{"compound": "Br + Ru system (two neutral atoms in free space)", "system": "lowest state found, E(AB) − E(A) − E(B)", "method": "scalar-relativistic PBE0", "remark": "not checked against measurements", "interaction energy at a separation of 2.2 Å [eV]": -2.998}
{"compound": "gas-phase dissociative ionization e⁻ + GeMe3(Me-amd) → GeMe3 + Me-amd⁺ (rearranged) + 2 e⁻", "system": "Me-amd: N,N'-dimethylacetamidinato", "method": "PBE0-D3(BJ)//ωB97X-D3(BJ)", "remark": "not checked against measurements", "thermochemical onset at 0 K [eV]": 11.44}
{"compound": "reaction HCOOH* → CHOH* + O* on Rh(211) precovered with 1.7 hfac per nm²", "system": "1.78 nm² cell, hfac: hexafluoroacetylacetonate", "method": "r²SCAN+rVV10//rev-vdW-DF2", "remark": "the same calculation in rev-vdW-DF2 missed its lab check on clean surfaces' barriers; the search may have missed a lower arrangement of the layer; any barrier to entering the layer is left out; the slab's lower magnetic state isn't used", "transition-state energy relative to the gas-phase reactant [eV]": -0.17}
{"compound": "Si in place of one W atom 5.1 Å below the Si-terminated tetragonal WSi2(112) surface", "method": "rev-vdW-DF2", "remark": "this method missed its lab check on pure metals", "Si_W defect formation energy with chemical potentials from solid Si and solid W [eV]": 3.50}
{"compound": "m-hafnia", "system": "interstitial Ru atom, μ_tot(q = +3) = 1 μB, μ_tot(q = +2) = 2 μB", "method": "DFT (r2SCAN)", "remark": "a lower electronic state was found; the spin is unsure; such barriers missed their lab check, and real ones can be far lower", "Marcus barrier height for electron trapping at the defect with charge +3 [eV]": 0.55}
{"compound": "substitutional Ag at the Al site 2.2 Å below the Al/Ir-terminated IrAl(110) surface", "method": "rev-vdW-DF2", "remark": "this method missed its lab check on pure metals", "Ag_Al defect formation energy with chemical potentials from solid Ag and solid Al [eV]": 3.59, "E_seg (vs. equivalent site 4.4 Å deep, negative when this site is preferred) [eV]": 0.26}
{"compound": "nonpolar orthorhombic Pbcn polymorph of HfO2 at an Mg cation fraction of 3.12% and a compensating O-vacancy site fraction of 1.56%", "system": "Hf31MgO63 SQS supercell, one configuration, matched to the polar phase's (001) plane at -3% biaxial strain, own lowest-energy orientation", "method": "r²SCAN+rVV10", "remark": "not checked against measurements", "minimum pseudocubic lattice parameter [Å]": 4.865, "intermediate pseudo-cubic cell parameter [Å]": 5.066, "largest of the three pseudocubic cell lengths [Å]": 5.786}
{"compound": "GaMe2Cl adsorbed on bare Cu(111)", "system": "coverage 1.14 per nm², reacted: split into GaC2H6 (on Cu) and Cl (on Cu), 1 Ga-Cl bond opened", "method": "r²SCAN+rVV10", "non-local van der Waals contribution to the adsorption energy [eV]": -0.52}
{"compound": "a free-standing (110) film of 7 cation layers cut from polar orthorhombic (Pca21) Hf0.5Zr0.5O2", "system": "polar axis c, Hf and Zr in alternate planes, bare", "method": "r²SCAN+rVV10", "remark": "not checked against measurements", "surface energy γ (mean of both faces) [J/m^2]": 2.06, "E − E(bulk monoclinic P21/c) [meV per cation]": 715.2, "parent-crystal ΔE vs. bulk monoclinic (P21/c) [meV per cation]": 39.3, "absolute electrostatic potential energy difference between the vacuum regions on either side of the slab [eV]": 0.15}
{"compound": "amorphous Al2O3 with 7.2 F per nm²", "system": "surface Al atom (bonded to 3 O and F, and to Cl of the adsorbate; 1.4 Å below the adsorbate-free surface's top heavy atom) beside intact adsorbed BCl3, coverage 0.90 per nm²", "method": "HSE06 ΔSCF on r²SCAN+rVV10 geometries", "remark": "its lab check passed, but had no case like this; one small patch, and a learned potential made the glass; the surface is metastable, as it has a lower form; partly dissociated, with a bond stretched by over 18%; at best metastable, as a reacted form is lower; a bond of the surface opens", "Al 2p3/2 binding energy shift relative to the substrate peak [eV]": 0.43}
{"compound": "delafossite palladium cobaltate", "space_group": "R-3m, No. 166", "system": "cell and coordinates from the r²SCAN meta-GGA", "method": "r²SCAN+SOC", "G/A (ballistic) across (0001) [×10¹⁵ S/m²]": 0.0235, "G/A (ballistic) across (10-10) [×10¹⁵ S/m²]": 0.387, "G/A (ballistic) across (11-20) [×10¹⁵ S/m²]": 0.425, "G/A (ballistic) across (10-11) [×10¹⁵ S/m²]": 0.384}
{"compound": "bare Ru(0001) surface versus an amorphous Si3N4 surface with 4.3 NH2 per nm² and 4.3 NH per nm²", "system": "initial uptake of tricarbonyl(2,3-dimethylbutadiene)ruthenium after the inhibitor butanal (100 Pa; a full layer wherever it stays), under 10 Pa of precursor", "method": "transition-state theory on r²SCAN+rVV10 (no better than guessing on published processes)", "remark": "this method missed its lab check on sticking probabilities; first steps on ideal surfaces, not a film's selectivity; one patch of a glass that a learned potential made; the slab has a lower form; this approach missed its lab check on selectivity; uptake on Ru(0001) may be too high", "log10 of the relative uptake rate on Ru(0001) versus Si3N4 at 150 °C": 1.7, "log10 of the relative uptake rate on Ru(0001) versus Si3N4 at 250 °C": 0.9, "log10 of the relative uptake rate on Ru(0001) versus Si3N4 at 350 °C": -0.3}
{"compound": "reaction Ru(C2H5)Cp(CO)2* → Ru(C2H5)(CO)2* + (Cp)* on Ru(0001) precovered with 7.5 NH per nm²", "system": "1.59 nm² surface supercell", "method": "harmonic transition-state theory on RPBE//rev-vdW-DF2", "remark": "may be too fast, as any rise to the separated fragments isn't counted", "log₁₀ of the reaction probability per gas-surface collision at 300 °C, without blocking by the layer": -23.2}
{"compound": "BaMg2", "space_group": "P63/mmc", "system": "r2SCAN structure", "method": "DFT (PBEsol)", "G/A (ballistic) across (0001) [×10¹⁵ S/m²]": 0.199, "G/A (ballistic) across (10-10) [×10¹⁵ S/m²]": 0.369, "G/A (ballistic) across (11-20) [×10¹⁵ S/m²]": 0.377, "G/A (ballistic) across (10-11) [×10¹⁵ S/m²]": 0.343}
{"compound": "the gas-phase dissociative electron attachment e⁻ + CH3CF2CH3 → CH3CF2⁻ + CH3", "system": "parent molecule: 2,2-difluoropropane", "method": "CCSD(T)//ωB97X-D3(BJ)", "remark": "not checked against measurements", "thermochemical onset at 0 K [eV]": 3.35}
{"compound": "the gas-phase oxidative addition Ir(EtCp) + H2 → IrH2(EtCp)", "method": "PW6B95-D3(BJ)//ωB97X-D3(BJ)", "remark": "the same calculation in ωB97M-V missed its lab check on transition metals' reaction enthalpies; strong spin-orbit coupling is left out", "enthalpy of reaction at 298 K [kJ/mol]": -257.4}
{"compound": "monoclinic β-Ga2O3 (C2/m) with 2.78% of the O atoms replaced by Br (1.6×10²¹ cm⁻³)", "system": "periodic array of neutral dopants, site beside 3 Ga (1 of them tetrahedral), at the undoped r2SCAN lattice, no spin-orbit coupling", "method": "DFT (r2SCAN)", "remark": "not checked against measurements; forms that distort the whole host were lower", "electron Fermi energy referenced to the conduction band edge [eV]": 1.360}
{"compound": "methyl-terminated amorphous SiO2 with residual OH (2.8 Si-CH3 and 1.4 OH per nm²), a model of SiOCH", "system": "inhibitor layer of hexafluoroacetylacetone (enol) (bound by Hhfac + OH* → C5HO2F6* + H2O), 1.45 nm² surface unit cell", "method": "HSE06-D3(BJ)//r²SCAN+rVV10", "remark": "r2SCAN+rVV10 missed its lab check on layers' densities and losses; another form might fill its gaps; one patch of a glass that a learned potential made; the slab may have a lower form; this layer may not form", "saturated surface coverage, with filling stopped when sites run out or the energy gain per further molecule is more than 0.6 eV below that of the first [molecules per nm²]": 0.7}
{"compound": "gas-phase ligand-exchange reaction GeCl4 + AlH3 → GeHCl3 + AlH2Cl", "method": "ωB97M-V//ωB97X-D3(BJ)", "remark": "not checked against measurements", "enthalpy of reaction at 298 K [kJ/mol]": -104.2, "ΔG_rxn (100 °C, 1 bar) [kJ/mol]": -114.4, "ΔG_rxn (200 °C, 1 bar) [kJ/mol]": -117.2, "ΔG_rxn (300 °C, 1 bar) [kJ/mol]": -119.9, "ΔG_rxn (400 °C, 1 bar) [kJ/mol]": -122.7}
{"compound": "gaseous Zr(SH)⁻", "system": "rearranged, anion of: (sulfanyl)zirconium", "method": "ωB97M-V//ωB97X-D3(BJ)", "remark": "spin-contaminated", "spin degeneracy of the electronic ground state": 1}
{"compound": "C2H4/(2×2)-O/Ir(111) with a quarter monolayer of fcc-site O", "system": "adsorbed as the whole molecule, 0.98 per square nanometre", "method": "RPBE", "remark": "not checked against measurements", "energy of adsorption, negative when adsorption is favorable [eV]": -0.39}
{"compound": "amorphous In-Ga-Zn oxide (In:Ga:Zn = 2:1:1)", "system": "O atom (bonded to 2 In and 1 Ga at 1.87 to 2.20 Å), defect-free, quenched sample 2", "method": "HSE06 on r²SCAN geometries", "remark": "such values missed their lab check; a learned potential made the glass", "¹⁷O quadrupolar coupling constant C_Q [MHz]": 4.65}
{"compound": "He + As system (two neutral atoms in free space)", "system": "pair potential normalized to the Coulomb repulsion of the bare nuclei, lowest electronic state obtained", "method": "scalar-relativistic r²SCAN", "remark": "not checked against measurements", "interatomic screening function at 1.3 Å separation": 0.00609, "interatomic screening function at 1.4 Å separation": 0.00509, "interatomic screening function at 1.5 Å separation": 0.00449, "interatomic screening function at 1.6 Å separation": 0.00415, "interatomic screening function at 1.8 Å separation": 0.00333, "interatomic screening function at 2 Å separation": 0.00209}
{"compound": "loss of one H atom from adsorbed CH3C(CH)N to the Al/Ni-terminated NiAl(110) surface, leaving CH3C(C)N* and H*", "method": "r²SCAN+rVV10//rev-vdW-DF2", "remark": "not checked against measurements", "reaction energy for separately adsorbed reactants and products [eV]": 0.42}
{"compound": "β-phase Si3N4(10-10) at coverages of 4.5 NH2 nm⁻² and 4.5 NH nm⁻²", "system": "reaction NH2* + aniline → NHPh* + NH3 (surface group's replacement), 1.32 nm² surface cell", "method": "HSE06-D3(BJ)//r²SCAN+rVV10", "remark": "not checked against measurements", "energy change on reactant adsorption (adsorbed minus separated) [eV]": -0.96, "reaction energy from separated reactants to separated products [eV]": -0.14, "reaction energy from separated reactants to separated products at the most favorable site found [eV]": -0.43, "ΔE_rxn from separated reactants to products still adsorbed on the surface [eV]": -0.52, "desorption energy E_des of the gaseous product [eV]": 0.38}
{"compound": "zinc-blende indium(III) phosphide", "space_group": "F-43m, No. 216", "system": "Cu substitutional on In, charge state -2, free-carrier scattering neglected, defect concentration 1 × 10²⁰ cm⁻³, T = 300 K, RTA", "method": "PBEsol (partly with r²SCAN force constants) + T-matrix and Boltzmann transport", "remark": "the same calculation in r2SCAN missed its lab check on dopants that give free carriers; the defect's scattering is probably a little low; the change in the bonds probably reaches beyond the atoms calculated", "frequency at which the cumulative κL reaches 50% of its total [THz]": 1.3, "phonon MFP Λ at κ_cum/κL = 50% [nm]": 550}
{"compound": "Al7BN8", "space_group": "Cm, No. 8", "system": "In substitutional on Al, ordered alloy, Wyckoff position 4b, coordinated by 4 N at an average distance of 1.90 Å", "method": "r²SCAN with HSE06 band edges", "remark": "the carriers may be the host's own; a charge may not be stable", "zero-phonon transition energy for hole capture by the q = -1 defect [eV]": 4.76, "relaxation energy for hole capture in charge state -1 [eV]": 1.16, "mean phonon energy ħω for hole capture at q = -1 [meV]": 78, "lower bound to the Huang-Rhys S factor for hole capture at a centre in charge state -1": 14.9, "classical energy barrier for hole capture by multiphonon emission at charge -1 [eV]": 2.78, "free-to-bound emission linewidth at 300 K (hole capture in charge state -1) [eV]": 0.75}
{"compound": "gaseous Si(SiH3)F3", "system": "name: trifluoro(silyl)silane", "method": "CCSD(T)//ωB97X-D3(BJ)", "remark": "not checked against measurements; the ion is at best metastable", "adiabatic electron affinity [eV]": -0.11, "vertical detachment energy of the anion [eV]": 1.39}
{"compound": "Ge-doped t-Hf0.5Zr0.5O2 (P42/nmc) with 3.12% cation substitution and 1.56% of O sites vacant, the vacancies left uncompensated", "system": "0 GPa, Zr16Hf15GeO63 quasirandom supercell, single configuration", "method": "hybrid DFT (HSE06)", "remark": "the same calculation in r2SCAN+rVV10 missed its lab check; the tetragonal cell is distorted, and is tetragonal only on average; functionals disagree widely", "εr^S (static, mean)": 33.6, "minimum principal static dielectric constant (clamped, constant strain)": 21.3, "ε2^S (static, ε1^S ≤ ε2^S ≤ ε3^S, principal values)": 37.9, "largest eigenvalue of the static dielectric tensor at fixed strain": 41.7}
{"compound": "50% Zr-substituted polar orthorhombic HfO2 (Pca21) with layer-by-layer dopant filling of adjacent cation planes normal to b", "system": "fully relaxed Hf16Zr16O64 supercell", "method": "DFT (PBEsol)", "remark": "not checked against measurements", "bulk modulus K (VRH) [GPa]": 215, "Hill shear modulus, GH [GPa]": 109}
{"compound": "wz-GaN:Sr,Ti with 8.33% Sr and 8.33% Ti as percentages of all cation sites", "system": "0 GPa, Ga40Sr4Ti4N48 quasirandom supercell, single configuration", "method": "DFT (PBEsol)", "remark": "not checked against measurements", "electromechanical coupling coefficient k_t² [%]": 1.9}
{"compound": "180° domain wall on the (11-20) plane in wurtzite Al0.500Mg0.250Zr0.250N", "system": "armchair IDB, one random alloy configuration, 240 sites", "method": "r²SCAN+rVV10", "remark": "not checked against measurements; the walls aren't all flat", "areal energy density of the domain wall [mJ/m²]": 173, "average Peierls-type barrier for one-step motion of a flat domain wall [mJ/m²]": 105}